First-principles data

At the WC level, PdCo5 (No. 164) shows a total magnetic moment per atom of 1.45 μ_B/atom.